Simulation summary

crystal	symmetry	system	method	remark	surface energy σ [J/m^2]	measured
C40 NbSi2	P6222	(0001) surface, 8.8 Å thick layer	DFT (PBE)	doubtful: it includes the strain energy of another functional's geometry	2.25	-
In3PAsSb	Cm	(010) surface, 8.7 Å thick layer	PW91	doubtful: it includes the strain energy of another functional's geometry	0.42	-
HfVN2	P-6m2	(11-20) surface, 7.1 Å thick layer	DFT (PBEsol)	-	1.67	-
hcp Co	-	(0001) surface, 6.0 Å thick layer	MACE-MPA-0 (machine-learned potential)	-	2.27	Co (β (HCP), P63/mmc): mean surface energy = 2.1 J/m²
α-Ga2O3	R-3c	(0001) surface, 9.0 Å thick layer	rev-vdW-DF2	doubtful: it includes the strain energy of another functional's geometry	1.30	-
alpha-LiAlO2	-	(11-20) surface, 5.7 Å thick layer	PBEsol+D3(BJ)	doubtful: it includes the strain energy of another functional's geometry	2.81	-
EuMg2Bi2	P-3m1	(0001) surface, 7.6 Å thick layer	PET-OMat-S (machine-learned potential)	-	0.45	-
CePtSi2	Cmcm	(001) surface, 8.5 Å film	MACE-MPA-0 (machine-learned potential)	-	1.15	-
LiBiSeTe	Pmn21	(100) surface, 6.7 Å thick layer	DFT (PBEsol)	-	0.39	-
Al2AsSb	R3m	(11-20) surface, 10.5 Å thick layer	SevenNet-0 (machine-learned potential)	-	0.46	-
GeSi3C3Sn	P3m1	(11-20) surface, 6.8 Å thick layer	DFT (PBE)	-	0.81	-
SrB6	Pm-3m	(110) surface, 5.9 Å film	r2SCAN meta-GGA	-	2.94	-